| Formula | Symmetry | Functional | Result |
|---|---|---|---|
| AcAg2Zn3 | P6/mmm | DFT (r2SCAN) | average partial charge on actinium by Bader partitioning 1.60 e; average partial charge on silver by Bader partitioning -0.57 e; average partial charge on zinc by Bader partitioning -0.15 e |
| SrNiGa4 | Cmcm | DFT (r2SCAN) | perceptual lightness L* 86; a* value 1; CIELAB yellow-blue coordinate b* 4; C* value in CIELAB color space 4 |
| MgAg6Zn5 | Cmmm | DFT (r2SCAN) | reflectance at a wavelength of 450 nm 59 %; reflectance at a wavelength of 550 nm 56 %; reflectance at a wavelength of 633 nm 84 %; reflectance at a wavelength of 650 nm 88 % |
| LaZrTaIr2 | I-4m2 | DFT (r2SCAN) | orbital-resolved DOS at EF for La 5d (eV⁻¹ per La atom) 0.76; orbital-resolved DOS at EF for La 4f (eV⁻¹ per La atom) 0.066; orbital-resolved DOS at EF for Zr 4d (eV⁻¹ per Zr atom) 0.49; orbital-resolved DOS at EF for Ta 5d (eV⁻¹ per Ta atom) 0.59; orbital-resolved DOS at EF for Ir 5d (eV⁻¹ per Ir atom) 0.18 |
| Sr2NiRuO6 | I4/m | r2SCAN+U | Ni 3d electron count per atom (filled states) 8.1; DOS-weighted average of E − EF over occupied Ni 3d states -3.20 eV; Ru 4d electron count per atom (filled states) 5.4; DOS-weighted average of E − EF over occupied Ru 4d states -4.92 eV; O 2p electron count per atom (filled states) 5.0; DOS-weighted average of E − EF over occupied O 2p states -2.85 eV |
| BaY4S6 | Cmcm | DFT (r2SCAN) | perceptual lightness L* 41; a* value 5; CIELAB yellow-blue coordinate b* -8; C* value in CIELAB color space 10 |
| Ca2PuN2 | R-3m | r2SCAN+rVV10 | DOS at EF with SOC 0.39 per eV per atom |
| Mn2BrCl4 | Fdd2 | r2SCAN+U+rVV10 | Mn 3d electron count per atom (filled states) 5.1; DOS-weighted average of E − EF over occupied Mn 3d states -3.62 eV; Br 4p electron count per atom (filled states) 5.4; DOS-weighted average of E − EF over occupied Br 4p states -2.04 eV; Cl 3p electron count per atom (filled states) 5.5; DOS-weighted average of E − EF over occupied Cl 3p states -2.60 eV |